{"formula": "B3 aluminum monophosphide", "case": "beryllium on the aluminum site, charge -1", "xc": "HSE06 (partly with r2SCAN force constants) + T-matrix", "remark": "not checked against measurements; the defect's scattering is probably a little low; a weak resonance can come from the cell's size", "resonance frequency for phonon scattering [THz]": 6.4}
{"formula": "Si (elemental silicon)", "case": "substitutional antimony dopant, charge +1", "xc": "r2SCAN + T-matrix", "remark": "not checked against measurements", "resonance frequency for phonon scattering [THz]": 2.8}
{"formula": "wurtzite AlN", "sg": "P63mc", "case": "interstitial As, charge -1", "xc": "HSE06 (partly with r2SCAN force constants) + T-matrix", "remark": "not checked against measurements; the defect's scattering is probably a little low; a weak resonance can come from the cell's size; rough, as a distortion around the defect is nearly unstable", "resonance frequency for phonon scattering [THz]": 2.1}
{"formula": "cubic diamond (carbon)", "case": "molybdenum interstitial, neutral", "xc": "HSE06 (partly with r2SCAN force constants) + T-matrix", "remark": "not checked against measurements; from a small supercell, whose images affect the defect strongly", "resonance frequency for phonon scattering [THz]": 7.1}